Cu2ZnCoMg2 (C2/m, #12) by WC (remark: doubtful: it includes the strain energy of another functional's geometry) → mixing energy relative to Mg$_2$CoZn$_3$ and Mg$_2$CoCu$_3$ in the R$\bar{3}$m structure -29.62 meV atom⁻¹